Calculated properties

Within r²SCAN with half a core hole, an O atom (neighbours Zn at 1.96 Å (which has 4 O), In at 2.05 Å (4 O), In at 2.14 Å (5 O); 2.45 Å from the defect) at an O vacancy (charge +2; the missing O was bonded to 2 In and 1 Ga; nearest metals In at 2.2 Å, Ga at 2.5 Å, In at 2.5 Å, Zn at 3.4 Å and In at 3.9 Å) in amorphous multicomponent oxide with In, Ga and Zn cations in a mole ratio of 1:1:2 (remark: such values missed their lab check; a learned potential made the glass; includes a lasting rearrangement of the glass) is found to have an O K-edge XAS onset shift vs. the same atom in the defect-free structure of -0.14 eV and an O K-edge NEXAFS centroid shift referenced to the same atom without the defect of -0.16 eV.
Within r²SCAN with half a core hole, an O atom (neighbours Ga at 1.89 Å (which has 4 O), In at 2.12 Å (3 O), In at 2.15 Å (5 O); 3.39 Å from the defect) at an O vacancy (charge 0; the missing O was bonded to 2 In and 2 Zn; nearest metals In at 1.5 Å, Zn at 2.3 Å, In at 2.3 Å, Zn at 3.3 Å and Ga at 3.4 Å) in InGaZnO₄ in a low-density amorphous state at 5.24 g/cm³ (remark: such values missed their lab check; a learned potential made the glass) is found to have an O K-edge XAS onset shift vs. the same atom in the defect-free structure of -0.86 eV and an O K-edge NEXAFS centroid shift referenced to the same atom without the defect of -0.39 eV.
Within r²SCAN with a full core hole, the O atom (of those within 4 Å) whose 1s level changes most at an O vacancy (charge 0) in amorphous In2O3 (remark: such values missed their lab check; a learned potential made the glass; most sites may ionize in a larger cell; some sites aren't minima in HSE06; some sites include a lasting rearrangement of the glass) is found to have an average defect-induced shift in the oxygen K-edge absorption onset over 12 sites, each referenced to the same atom without the defect of -0.27 eV, a ΔE_onset (O K-edge XAS, same atom with defect minus without, min over 12 sites) of -0.80 eV, a shift of the O K-edge absorption threshold with respect to the same atom in the absence of the defect, maximum across 12 sites of 0.23 eV, an O K-edge NEXAFS onset shift scatter (1σ, N = 12 sites) of 0.29 eV, a shift of the onset of the O K-edge absorption (relative to the same atom without the defect, mean over the 5 sites where it's bonded to 3 In) of -0.32 eV and a shift of the onset of the O K-edge absorption (relative to the same atom without the defect, mean over the 7 sites where it's bonded to 4 In) of -0.23 eV.
Within r²SCAN with half a core hole, an O atom (neighbours Ga at 1.90 Å (which has 5 O), Zn at 1.91 Å (5 O), In at 2.08 Å (5 O); 2.57 Å from the defect) at an O vacancy (charge +2; the missing O was bonded to 3 In and 1 Zn; nearest metals In at 2.4 Å, In at 2.5 Å, In at 2.6 Å, Zn at 2.8 Å and In at 3.5 Å) in amorphous multicomponent oxide with In, Ga and Zn cations in a mole ratio of 3:1:2 (remark: such values missed their lab check; a learned potential made the glass) is found to have an O K-edge XAS onset shift vs. the same atom in the defect-free structure of -0.64 eV and an O K-edge NEXAFS centroid shift referenced to the same atom without the defect of -0.30 eV.